Compound	Case	Method	Remark	Result
amorphous Ga2O3	Ga atom (bonded to 5 O; 3.78 Å from the defect) at an O vacancy (charge 0; the missing O was bonded to 3 Ga; nearest metals Ga at 1.5 Å, Ga at 1.6 Å, Ga at 2.1 Å, Ga at 3.2 Å and Ga at 3.4 Å)	DFT (r2SCAN)	such values missed their lab check; a learned potential made the glass; the sign means little, as η is near 1	⁷¹Ga C_Q -9.7 MHz; electric field gradient asymmetry parameter 0.91
amorphous In-Ga-Zn-O (In:Ga:Zn = 1:4:1)	Ga atom (bonded to 5 O; to 4 O without the defect; 2.54 Å from the defect) (the lower in coupling of 2 such) at interstitial H (charge -1; as a hydroxyl; nearest metals Ga at 2.4 Å, Zn at 2.4 Å, Ga at 2.5 Å, Ga at 2.5 Å and In at 2.8 Å)	HSE06 on r²SCAN geometries	such values missed their lab check; a learned potential made the glass; metals trap two of the electrons, and in HSE06 such forms are almost never as stable as charge +1	⁷¹Ga C_Q -15.4 MHz
amorphous In-Ga-O with In:Ga = 1:2	Ga atom (bonded to 4 O; 2.45 Å from the defect) at interstitial H (charge -1; as a hydroxyl; nearest metals Ga at 2.3 Å, Ga at 2.5 Å, Ga at 2.5 Å, Ga at 2.6 Å and In at 3.0 Å)	DFT (r2SCAN)	such values missed their lab check; a learned potential made the glass; metals trap two of the electrons, and in HSE06 such forms are almost never as stable as charge +1; includes a lasting rearrangement of the glass; the sign means little, as η is near 1	⁷¹Ga C_Q 24.4 MHz; electric field gradient asymmetry parameter 0.93
amorphous Ga-Zn-O with Ga:Zn = 1:1	Ga atom (bonded to 4 O; to 5 O without the defect; 2.16 Å from the defect) at an O vacancy (charge 0; the missing O was bonded to 1 Ga and 3 Zn; nearest metals Zn at 1.6 Å, Zn at 1.6 Å, Zn at 1.9 Å, Ga at 2.2 Å and Ga at 3.2 Å)	LAK on r²SCAN geometries	such values missed their lab check; a learned potential made the glass	⁷¹Ga C_Q 23.6 MHz
amorphous Ga-Zn-O with Ga:Zn = 2:1	Ga atom (bonded to 4 O; 2.99 Å from the defect) at an O vacancy (charge +2; the missing O was bonded to 2 Ga and 1 Zn; nearest metals Zn at 1.9 Å, Ga at 1.9 Å, Ga at 3.0 Å, Zn at 3.3 Å and Ga at 3.5 Å)	DFT (r2SCAN)	such values missed their lab check; a learned potential made the glass	⁷¹Ga C_Q 16.4 MHz; electric field gradient asymmetry parameter 0.82
amorphous In-Ga oxide (In:Ga = 1:5)	Ga atom (bonded to 4 O; 2.75 Å from the defect) at interstitial H (charge +1; as a hydroxyl; nearest metals Ga at 2.4 Å, Ga at 2.5 Å, Ga at 2.7 Å, Ga at 2.7 Å and In at 3.5 Å)	DFT (r2SCAN)	such values missed their lab check; a learned potential made the glass; includes a lasting rearrangement of the glass	⁷¹Ga C_Q -16.0 MHz; electric field gradient asymmetry parameter 0.38
amorphous Ga-Zn-O with Ga:Zn = 5:1	Ga atom (bonded to 5 O; 3.61 Å from the defect) at interstitial H (charge -1; as a hydroxyl; nearest metals Ga at 2.5 Å, Zn at 2.5 Å, Ga at 2.6 Å, Ga at 2.7 Å and Ga at 2.9 Å)	LAK on r²SCAN geometries	such values missed their lab check; a learned potential made the glass; metals trap two of the electrons	⁷¹Ga C_Q 17.8 MHz
amorphous In-Ga-Zn oxide (In:Ga:Zn = 1:2:1)	Ga atom (bonded to 4 O at 1.80 to 1.92 Å) (the lower in coupling of 2 such), defect-free, quenched sample 5	HSE06 on r²SCAN geometries	such values missed their lab check; a learned potential made the glass	⁷¹Ga C_Q -13.4 MHz